PET-OMat-S (machine-learned potential) gives Cs2KTeH [P4/mmm] (remark: doubtful: the cell and its end members may not have kept one structure) a formation energy referenced to the Pm-3m phases of K3TeH and Cs3TeH of 27.08 meV per atom.